Computed values

r2SCAN gives Ni4Sb in Imma a volume of 12.3 Å³ per atom. r2SCAN predicts that NiRh7 in Fm-3m has a mean Bader basin volume (Ni) of 10.4 Å³ and a mean Bader basin volume (Rh) of 13.9 Å³. r2SCAN predicts that La6Co3Te in P2_1/m has an energy of formation of -0.31 eV per atom. r2SCAN+rVV10 shifted to the HSE06 gap predicts that H2TeO4 in P21/c has an onset of direct absorption at 1 per μm of 4.47 eV, a calculated onset above band gap of 0.63 eV, an onset of direct absorption at 10 per μm of 4.84 eV, a direct absorption at 589 nm of 0.00 per μm and an efficiency of an ideal solar cell 0.5 μm thick by direct absorption of 0.0 %.